{"compound": "product complex for the gas-phase ligand-exchange reaction NiCl2 + AlH3 → NiHCl + AlH2Cl", "system": "spin multiplicity 3", "method": "PW6B95-D3(BJ)//ωB97X-D3(BJ)", "remark": "not checked against measurements", "relative enthalpy ΔH at 298 K (isolated reactants taken as zero) [kJ/mol]": -187.6}
{"compound": "pre-reaction complex of the gas-phase ligand exchange ZnCl2 + AlH(CH3)2 → ZnHCl + Al(CH3)2Cl", "system": "singlet spin state", "method": "PW6B95-D3(BJ)//ωB97X-D3(BJ)", "remark": "not checked against measurements", "relative enthalpy ΔH at 298 K (isolated reactants taken as zero) [kJ/mol]": -93.2}
{"compound": "the reactant complex of the gas-phase ligand exchange Si(CH3)3(N(CH3)2) + AlH3 → SiH(CH3)2(N(CH3)2) + AlH2(CH3)", "system": "singlet", "method": "ωB97M-V//ωB97X-D3(BJ)", "remark": "not checked against measurements", "relative enthalpy ΔH at 298 K (isolated reactants taken as zero) [kJ/mol]": -126.2}
{"compound": "the product complex of the gas-phase protolysis Cu(iPr-amd) + HCOOH → Cu(HCOO) + HiPr-amd", "system": "singlet; HiPr-amd: N,N'-diisopropylacetamidine, iPr-amd: N,N'-diisopropylacetamidinate", "method": "PW6B95-D3(BJ)//ωB97X-D3(BJ)", "remark": "not checked against measurements", "relative enthalpy ΔH at 298 K (isolated reactants taken as zero) [kJ/mol]": -233.5}
{"compound": "reaction intermediate of Ni(PF3)3 + H2 → NiH2(PF3)3 (oxidative addition, gas phase)", "system": "singlet state, after bond formation but before bond cleavage", "method": "ωB97M-V//ωB97X-D3(BJ)", "remark": "not checked against measurements", "relative enthalpy ΔH at 298 K (isolated reactants taken as zero) [kJ/mol]": -50.6}
{"compound": "the product complex of the gas-phase ligand exchange AlCl3 + AlH3 → AlHCl2 + AlH2Cl", "system": "singlet", "method": "ωB97M-V//ωB97X-D3(BJ)", "remark": "not checked against measurements", "relative enthalpy ΔH at 298 K (isolated reactants taken as zero) [kJ/mol]": -143.8}
{"compound": "the reactant complex of the gas-phase abstraction Ir(MeCp)(cod) + H → Ir(cyclo[CH2CH2CHCHCH2CHCHCH])(MeCp) + H2", "system": "doublet; cod: 1,5-cyclooctadiene", "method": "r2SCAN-D4//ωB97X-D3(BJ)", "remark": "not checked against measurements", "relative enthalpy ΔH at 298 K (isolated reactants taken as zero) [kJ/mol]": -1.2}
{"compound": "product complex for the gas-phase ligand-exchange reaction GaF3 + BCl3 → GaClF2 + BCl2F", "system": "singlet spin state", "method": "ωB97M-V//ωB97X-D3(BJ)", "remark": "not checked against measurements", "relative enthalpy ΔH at 298 K (isolated reactants taken as zero) [kJ/mol]": -126.6}
{"compound": "product complex for the gas-phase ligand-exchange reaction MoOCl4 + AlI3 → MoOCl3I + AlClI2", "system": "singlet spin state", "method": "ωB97M-V//ωB97X-D3(BJ)", "remark": "not checked against measurements", "relative enthalpy ΔH at 298 K (isolated reactants taken as zero) [kJ/mol]": -96.5}
{"compound": "reactant complex of the gas-phase abstraction Pt(MeCp)(CH3)3 + OH → Pt(cyclo[C(CH2)CHCHCHCH])(CH3)3 + H2O", "system": "2S+1 = 2", "method": "r2SCAN-D4//ωB97X-D3(BJ)", "remark": "not checked against measurements", "relative enthalpy ΔH at 298 K (isolated reactants taken as zero) [kJ/mol]": -25.4}
{"compound": "pre-reaction complex of the gas-phase ligand exchange IrCl3 + Zn(C2H5)2 → Ir(C2H5)Cl2 + Zn(C2H5)Cl", "system": "spin multiplicity 3", "method": "PW6B95-D3(BJ)//ωB97X-D3(BJ)", "remark": "not checked against measurements; a run didn't converge; strong spin-orbit coupling is left out", "relative enthalpy ΔH at 298 K (isolated reactants taken as zero) [kJ/mol]": -71.7}
{"compound": "reaction intermediate of RhCl(CO)2 + H2 → RhH2Cl(CO)2 (oxidative addition, gas phase)", "system": "singlet state, after bond formation but before bond cleavage", "method": "r2SCAN-D4//ωB97X-D3(BJ)", "remark": "not checked against measurements", "relative enthalpy ΔH at 298 K (isolated reactants taken as zero) [kJ/mol]": -38.0}
{"compound": "product complex for the gas-phase ligand-exchange reaction RuCl2(CO)3 + AlH3 → RuHCl(CO)3 + AlH2Cl", "system": "singlet spin state", "method": "ωB97M-V//ωB97X-D3(BJ)", "remark": "not checked against measurements", "relative enthalpy ΔH at 298 K (isolated reactants taken as zero) [kJ/mol]": -369.1}
{"compound": "the reactant complex of the gas-phase reaction HfCl4 + HOSiH2OSiH2OH → Hf(OSiH2OSiH2OH)Cl3 + HCl", "system": "singlet; second reactant: a molecular model of a pair of neighbouring silanols; surface modeled: silica", "method": "ωB97M-V//ωB97X-D3(BJ)", "remark": "not checked against measurements", "relative enthalpy ΔH at 298 K (isolated reactants taken as zero) [kJ/mol]": -128.0}
{"compound": "intermediate of the gas-phase reaction Al(CH3CH(CH3)O)(CH3)2 + SiH(OSiH3)3 → Al(Si(OSiH3)3)(CH3)2 + CH3CH(CH3)OH", "system": "singlet, whose only reacting bonds are the old Al-O and the new H-O; second reactant: a molecular model of a hydride; surface modeled: silica", "method": "PW6B95-D3(BJ)//ωB97X-D3(BJ)", "remark": "not checked against measurements", "relative enthalpy ΔH at 298 K (isolated reactants taken as zero) [kJ/mol]": 70.8}
{"compound": "reactant complex of the gas-phase protolysis MoH2Cp2 + HCl → MoHCp2Cl + H2", "system": "singlet spin state", "method": "ωB97M-V//ωB97X-D3(BJ)", "remark": "not checked against measurements", "relative enthalpy ΔH at 298 K (isolated reactants taken as zero) [kJ/mol]": -32.4}
{"compound": "an intermediate of the gas-phase ligand exchange TaBr5 + AlI3 → TaBr4I + AlBrI2", "system": "singlet, with both the old and the new bonds", "method": "r2SCAN-D4//ωB97X-D3(BJ)", "remark": "not checked against measurements", "relative enthalpy ΔH at 298 K (isolated reactants taken as zero) [kJ/mol]": -69.2}
{"compound": "product complex of the gas-phase ligand exchange Ru(Me-amd)2(CO)2 + SiH2Cl2 → Ru(Me-amd)Cl(CO)2 + SiH2ClN(C(CH3)(NCH3))(CH3)", "system": "singlet; Me-amd: N,N'-dimethylacetamidinate", "method": "ωB97M-V//ωB97X-D3(BJ)", "remark": "not checked against measurements", "relative enthalpy ΔH at 298 K (isolated reactants taken as zero) [kJ/mol]": -60.5}
{"compound": "the product complex of the gas-phase protolysis Pt(MeCp)(CH3)3 + HCOOH → Pt(HCOO)(CH3)3 + MeCpH", "system": "singlet; MeCpH: 1-methylcyclopentadiene", "method": "r2SCAN-D4//ωB97X-D3(BJ)", "remark": "not checked against measurements", "relative enthalpy ΔH at 298 K (isolated reactants taken as zero) [kJ/mol]": -41.8}
{"compound": "pre-reactive complex for the protonolysis reaction CuI + CH3OH → Cu(CH3O) + HI in the gas phase", "system": "singlet spin state", "method": "ωB97M-V//ωB97X-D3(BJ)", "remark": "not checked against measurements", "relative enthalpy ΔH at 298 K (isolated reactants taken as zero) [kJ/mol]": -104.9}
{"compound": "product complex for the gas-phase ligand-exchange reaction HfF4 + AlH3 → HfHF3 + AlH2F", "system": "singlet spin state", "method": "PW6B95-D3(BJ)//ωB97X-D3(BJ)", "remark": "not checked against measurements", "relative enthalpy ΔH at 298 K (isolated reactants taken as zero) [kJ/mol]": -117.5}
{"compound": "the reactant complex of the gas-phase reaction Si(OCH3)3(CH2CH2CH3) + Si(OH)(NH2)3 → Si(NH2)3(OSi(OCH3)2(CH2CH2CH3)) + CH3OH", "system": "singlet; second reactant: a molecular model of a silanol on nitride; surface modeled: silicon nitride", "method": "r2SCAN-D4//ωB97X-D3(BJ)", "remark": "not checked against measurements", "relative enthalpy ΔH at 298 K (isolated reactants taken as zero) [kJ/mol]": -35.0}
{"compound": "product complex for the gas-phase ligand-exchange reaction TaF5 + Zn(C2H5)2 → Ta(C2H5)F4 + Zn(C2H5)F", "system": "singlet spin state", "method": "PW6B95-D3(BJ)//ωB97X-D3(BJ)", "remark": "not checked against measurements", "relative enthalpy ΔH at 298 K (isolated reactants taken as zero) [kJ/mol]": -75.7}
{"compound": "product complex of the gas-phase ligand exchange Ir(EtCp)(cod) + Al(CH3)3 → Ir(CH3)(cod) + Al(EtCp)(CH3)2", "system": "singlet; cod: 1,5-cyclooctadiene", "method": "PBE0-D3(BJ)//ωB97X-D3(BJ)", "remark": "not checked against measurements", "relative enthalpy ΔH at 298 K (isolated reactants taken as zero) [kJ/mol]": 7.3}
{"compound": "reactant complex of the gas-phase abstraction Ir(EtCp)(cod) + CH3 → Ir(cyclo[C(CH2CH2)CHCHCHCH])(cod) + CH4", "system": "doublet; cod: 1,5-cyclooctadiene", "method": "PBE0-D3(BJ)//ωB97X-D3(BJ)", "remark": "not checked against measurements", "relative enthalpy ΔH at 298 K (isolated reactants taken as zero) [kJ/mol]": -2.8}
{"compound": "reactant complex of the gas-phase reaction Si(CH3)2(N(CH3)2)2 + HOSiH2OSiH2OH → Si(CH3)2(N(CH3)2)(OSiH2OSiH2OH) + HN(CH3)2", "system": "singlet; path: proton relay through the neighboring OH; second reactant: a molecular model of a pair of neighbouring silanols; surface modeled: silica", "method": "r2SCAN-D4//ωB97X-D3(BJ)", "remark": "not checked against measurements", "relative enthalpy ΔH at 298 K (isolated reactants taken as zero) [kJ/mol]": -66.9}
{"compound": "reactant complex (RC) for the addition reaction MoOCl3 + CH3OH → Mo(CH3O)(OH)Cl3 in the gas phase", "system": "2S+1 = 2", "method": "r2SCAN-D4//ωB97X-D3(BJ)", "remark": "not checked against measurements", "relative enthalpy ΔH at 298 K (isolated reactants taken as zero) [kJ/mol]": -95.0}
{"compound": "intermediate in the gas-phase ligand-exchange reaction ScBr3 + AlH(CH3)2 → ScHBr2 + Al(CH3)2Br", "system": "singlet state, after bond formation but before bond cleavage", "method": "PBE0-D3(BJ)//ωB97X-D3(BJ)", "remark": "not checked against measurements", "relative enthalpy ΔH at 298 K (isolated reactants taken as zero) [kJ/mol]": -157.6}
{"compound": "product complex of the gas-phase protolysis Rh(C2H4)2Cp + CH3OH → Rh(C2H4)2(CH3O) + CpH", "system": "singlet spin state", "method": "ωB97M-V//ωB97X-D3(BJ)", "remark": "not checked against measurements", "relative enthalpy ΔH at 298 K (isolated reactants taken as zero) [kJ/mol]": 97.6}
{"compound": "reaction intermediate of PtCl2(CO)2(g) + SiH2Cl2(g) → Pt(SiHCl2)Cl(CO)2(g) + HCl(g)", "system": "spin singlet, Pt-Cl retained and Pt-Si formed, other reacting bonds absent", "method": "ωB97M-V//ωB97X-D3(BJ)", "remark": "not checked against measurements", "relative enthalpy ΔH at 298 K (isolated reactants taken as zero) [kJ/mol]": 19.0}
{"compound": "intermediate in the gas-phase ligand-exchange reaction MoO2I2 + AlCl3 → MoO2ClI + AlCl2I", "system": "singlet state, after bond formation but before bond cleavage", "method": "PW6B95-D3(BJ)//ωB97X-D3(BJ)", "remark": "not checked against measurements", "relative enthalpy ΔH at 298 K (isolated reactants taken as zero) [kJ/mol]": -44.9}
{"compound": "product complex for the gas-phase ligand-exchange reaction TaI5 + Al(C2H5)3 → Ta(C2H5)I4 + Al(C2H5)2I", "system": "singlet spin state", "method": "PBE0-D3(BJ)//ωB97X-D3(BJ)", "remark": "not checked against measurements", "relative enthalpy ΔH at 298 K (isolated reactants taken as zero) [kJ/mol]": -115.6}